- H₂S on Si(100)-(2×1) bearing a NH₂–H pair on every dimer in the same-side (non-alternating) arrangement along the row, molecular adsorbate, areal density 0.85 nm⁻²: r²SCAN+rVV10 deformation energy of the surface 0.04 eV, adsorbate deformation energy 0.01 eV, interaction term of the adsorption energy, with adsorbate and surface in their deformed geometries -0.39 eV, E_ads,nl (nonlocal dispersion part of the adsorption energy) -0.11 eV, change in zero-point energy upon adsorption 0.05 eV, ω_max of the adsorbate (harmonic) 2692 cm^-1
- Ti(OMe)4 adsorbed on amorphous SiO2 with 4.1 OH per nm², molecular adsorbate, areal density 0.69 nm⁻²: r²SCAN+rVV10 (remark: one small patch, and a learned potential made the glass; the surface is metastable, as it has a lower form) deformation energy of the surface 2.76 eV, adsorbate deformation energy 1.65 eV, interaction term of the adsorption energy, with adsorbate and surface in their deformed geometries -5.85 eV, E_ads,nl (nonlocal dispersion part of the adsorption energy) -0.47 eV
- Cl₂ adsorbed on hydroxylated m-HfO₂(1̄11), 2.3 terminal + 2.3 bridging OH nm⁻², molecular adsorbate, areal density 0.76 nm⁻²: r²SCAN+rVV10 deformation energy of the surface 0.15 eV, adsorbate deformation energy 0.08 eV, interaction term of the adsorption energy, with adsorbate and surface in their deformed geometries -0.99 eV, E_ads,nl (nonlocal dispersion part of the adsorption energy) -0.23 eV, change in zero-point energy upon adsorption 0.03 eV, ω_max of the adsorbate (harmonic) 407 cm^-1
- Fe(acac)3 adsorbed on hydroxylated α-Al2O3(0001), with 15.3 bridging OH per nm², coverage 0.73 per nm², intact: r²SCAN+rVV10 deformation energy of the surface 0.13 eV, adsorbate deformation energy 0.31 eV, interaction term of the adsorption energy, with adsorbate and surface in their deformed geometries -1.73 eV, E_ads,nl (nonlocal dispersion part of the adsorption energy) -0.90 eV